PBE run on LiAlSi2N4 (space group Pc, monoclinic) finished: net magnetization = 0.00 μB/atom
r2SCAN run on sodium nitrate (NaNO3) (space group P6_3/mmc, hexagonal) finished: net magnetization = 0.00 μB/atom
r2SCAN+rVV10 run on SrMnSn (space group P4/nmm, tetragonal) finished: net magnetization = 0.00 μB/atom
PBE run on Cs3MnS4 (space group I-43m) finished: net magnetization = 0.00 μB/atom
r2SCAN run on SrGe2S5 (space group C2) finished: net magnetization = 0.00 μB/atom
r2SCAN+rVV10 run on Cu2WO4 (space group C2/c) finished: net magnetization = 0.00 μB/atom
r2SCAN+rVV10 run on FrCuCl3 (space group C2/c, monoclinic) finished: net magnetization = 0.00 μB/atom
r2SCAN run on LiNi5Si2 (space group R-3m, rhombohedral) finished: net magnetization = 0.00 μB/atom